First-principles data

[r2SCAN+D3(BJ)] monoclinic Pt₂Se₃Te (space group Pm, monoclinic), neutral platinum monovacancy (V_Pt) (next to 4 Se and 2 Te), calculated in a cell of 24 atoms (remark: doubtful: the cell, or its vacuum, may be too small for this result): mean outward shift of the defect site's first shell of neighbours = -0.057 Å, largest shift of a host atom = 0.527 Å
[PBEsol] monoclinic Y₃Cu₄Zn₂ (space group C2/m, monoclinic): lowest optical phonon at the zone centre (negative if imaginary) = 47.89 cm⁻¹
[TASK] triclinic Al₃Ga₃N₅P (space group P1, triclinic): hole mass (harmonic mean over directions) = 0.918 m_e, median energy of the optical transitions = 8.275 eV
[HSE06] SnZnSSe, 2D form (remark: doubtful): electron affinity = 3.61 eV